First-principles data

According to r²SCAN, CaRh4Zn8 (I4/mmm) has an electronic density of states at the Fermi level N(EF) of 0.32 per eV per atom.
At the r²SCAN level, Sc4FeZn (C2/c) shows an electronic density of states at the Fermi level N(EF) of 0.70 per eV per atom.
According to r²SCAN, Ba2PtInO6 (Fm-3m) has an electronic density of states at the Fermi level N(EF) of 0.51 per eV per atom.
At the r²SCAN level, CrRh4Pt (Pmmm) shows an electronic density of states at the Fermi level N(EF) of 1.16 per eV per atom.
According to r²SCAN, Nb2FeGe2 (C2/m) has an electronic density of states at the Fermi level N(EF) of 0.42 per eV per atom.
At the r²SCAN level, Nb2V3B6 (Cmmm) shows an electronic density of states at the Fermi level N(EF) of 0.35 per eV per atom.
According to r²SCAN, AcRhSiN (P4/nmm) has an electronic density of states at the Fermi level N(EF) of 0.28 per eV per atom.
At the r²SCAN level, Yb8Si11 (Imm2) shows an electronic density of states at the Fermi level N(EF) of 0.78 per eV per atom.